Simulation summary

Task: estimate the rVV10 result for a neutral vacant sulfur site (site 2 of 6) in WTaS3Se [P3m1, trigonal] (36-atom supercell, elemental reference states).
Answer: formation energy 3.6 eV

Task: estimate the DFT (PBE) result for PdTeSe (11-20) [P3m1, trigonal] (slab thickness = 5.9 Å) (remark: doubtful).
Answer: density of states within about 0.2 eV of the Fermi level 0.297 states/eV per atom